Computed values

compound  space group  case  theory  remark  result
IrCu3  Pmm2  -  DFT-PBEsol  -  lowest zone-center optical phonon frequency (negative if imaginary) 78.23 cm^-1
half-Heusler HfPtGe  -  -  GW (G0W0 from PBE)  -  computed smallest direct gap 1.924 eV
MnFePt2  Pmmm  uniaxial [010] strain of +0.8%  MACE-MPA-0 (machine-learned potential)  -  strain energy E_s 0.103 meV atom⁻¹; uniaxial stress (+ tensile, − compressive) 0.297 GPa
VNi3Si8  Cmmm  -  PET-OMat-S (machine-learned potential)  -  lowest zone-center optical phonon frequency (negative if imaginary) -51.91 cm^-1
ordered Sc0.375In0.25Al0.375N  Cm  Cm ordered phase, 67% dissimilar pairs  DFT-PBEsol  doubtful  CBM effective mass 1.20 m_e
Y2Sc5GaN8  P4/mmm  -2% biaxial strain in the (001) plane  SevenNet-l3i5 (machine-learned potential)  without LO-TO splitting  ω_max(Γ) 608 cm^-1
TiPtS4  P2/m  -  rev-vdW-DF2  -  mass per unit volume 5.437 g/cc; mean nearest-neighbour (NN) spacing 2.417 Å; unit-cell parameter a 5.593 Å; b 3.492 Å; lattice constant c 5.806 Å; β (conventional cell) 91.64 deg
NbRu  P4/mmm  +2.4% uniaxial strain along [110]  DFT (r2SCAN)  -  computed band gap E_g 0.00 eV